Simulation summary

C4Cl3CoO4Ge (R3, #146), lattice fixed to that of C4Cl3CoO4Si by rVV10 → theoretical smallest direct gap 2.555 eV
Sn3O4 (P21/c), +3% biaxial strain in the (100) plane by r2SCAN meta-GGA → theoretical smallest direct gap 2.602 eV
Pb2SnZn2Se5 (I4mm, #107) by HSE12s → theoretical smallest direct gap 1.256 eV
Na2AlH5 (P4/mmm, #123) by GGA-PBEsol → theoretical smallest direct gap 1.984 eV
Li3Ba2SrAsSb2 (Amm2) by SCAN → theoretical smallest direct gap 1.184 eV
BaSr3SeTe3 (Amm2, #38), +1% biaxial strain parallel to (010) by DFT-LDA → theoretical smallest direct gap 1.646 eV
Ca2CdPBi (Cmc2_1, #36), [100] axis strained by -2.25%, remaining dimensions unchanged by HSE06 hybrid DFT → theoretical smallest direct gap 0.708 eV, strain energy 4.782 meV atom⁻¹, uniaxial stress (tension positive) -2.380 GPa
LiCdPS4 (I-4, #82) by WC → theoretical smallest direct gap 3.166 eV